Calculated properties

Crystal & Symmetry & Method & Computed smallest direct gap [eV] \\
\hline
triclinic C$_{20}$H$_{28}$O$_{4}$ & No. 2 & HSE06+D3 & 3.908 \\
Bi4Se3Te3 & R3m & DFT-LDA & 0.274 \\